Simulation summary

Crystal	Space group	System	observed	Functional	Result
CaGeLi₂O₄	I4̄2m	-	-	r2SCAN	computed bandgap energy 5.09 eV
FMn₂O₄P	C2/c	-	-	r2SCAN+rVV10	max. atomic moment 4.19 μ_B; magnetisation μ0M 0.00 T; energy of the lowest non-ferromagnetic order relative to the ferromagnetic state -16 meV per magnetic atom
LBO (LiB3O5)	Pna21	-	band gap 7.75 eV (298 K, direct)	r2SCAN	computed bandgap energy 7.16 eV
Ba₂O₅Sc₂	P4/mmm	-	-	r2SCAN	crystallographic density Dx 5.23 g/cm^3; decomposition energy ΔEd (compound minus competing phases) 48 meV per atom; crystal binding energy relative to isolated atoms 6.32 eV/atom
MnO₂	C2/m	element: Li	-	r2SCAN+U	average lithium insertion voltage 3.23 V; specific capacity Q at full Li insertion 120 mAh/g
NbO₃Ti₂	P6̄2m	-	-	r2SCAN	total magnetic moment per atom 0.00 Bohr magnetons per atom
LiLu₂NS₂	P3̄m1	-	-	r2SCAN	crystallographic density Dx 7.17 g/cm^3; crystal binding energy relative to isolated atoms 5.47 eV/atom
Ag₃NaS₂	Fd3̄m	-	-	r2SCAN+rVV10	computed smallest direct band-gap energy Eg,dir 1.47 eV
HgPtF4	I4/mcm	-	-	HSE06	computed bandgap energy 1.43 eV
VOF2	Cc	-	-	r2SCAN+U fit to orders	magnon band width W_mag (fit to spin configurations) 208 meV; Curie-Weiss temperature from energy mapping 198 K; spin stiffness D (fit to magnetic orderings) 30 meV Å²
As₂SrTh	R3̄m	-	-	r2SCAN+rVV10	crystallographic density Dx 6.65 g/cm^3; decomposition energy ΔEd (compound minus competing phases) -88 meV per atom; crystal binding energy relative to isolated atoms 5.22 eV/atom
Zr2Sn3O10	C2/m	-	-	HSE06	computed smallest direct band-gap energy Eg,dir 5.09 eV